Calculated properties

GdCl3 (P63/m)
functional: r2SCAN+SOC
local orbital moment on Gd for spin quantisation along the c axis: 0.015 μB
Gd orbital moment for magnetization along the a axis: 0.016 μB

InPt2Mg (P4/mmm, #123)
functional: r²SCAN
spectral extent of optical hyperbolicity: 0.00 eV

SnCu2Te3 (Imm2, #44)
functional: r2SCAN+rVV10
Cu a-axis RMS displacement at 298 K: 0.130 Å
√⟨u_b²⟩ of Cu at 298 K: 0.130 Å
u_rms of Cu along c at 298 K: 0.136 Å
Sn a-axis RMS displacement at 298 K: 0.116 Å
√⟨u_b²⟩ of Sn at 298 K: 0.109 Å
u_rms of Sn along c at 298 K: 0.114 Å

GaAu3Sr (P6_3/mmc, #194), gold-197 Mössbauer spectra
functional: r²SCAN
quadrupolar splitting for Au: -2.83 mm/s
Au-site Vzz: -26.4 ×10²¹ V/m²
EFG asymmetry (Au): 0.24

HfZrO4 (P-4m2), Gd on Zr's site, in the growth that favours it most
functional: r2SCAN with HSE06 band edges
remark: further charges may be stable
formation energy at the VBM for charge state -1: 2.71 eV

Zr2IBr5 (Amm2)
functional: r2SCAN+rVV10 shifted to the HSE06 gap
direct absorption coefficient at 589 nm: 21 per μm

GeNb2O6 (Cc)
functional: r2SCAN+SOC
number density of carriers of each sign without doping at 900 K: 2.1e+15 per cm³

LaV2Ir2 (I4/mmm)
functional: r²SCAN
Ir-site Vzz: -22.7 ×10²¹ V/m²
EFG asymmetry (Ir): 0.00
Ir NQCC (absolute value): 448 MHz
position of the highest-frequency peak in the iridium NQR spectrum: 224 MHz